Simulation summary

compound; symmetry; method; remark; energy of mixing from InSb and GaSb in the F-43m structure [meV/atom]
CuAu-ordered InGaSb2; P-4m2; PBE+D3(BJ); doubtful: it includes the strain energy of another functional's geometry; 15.09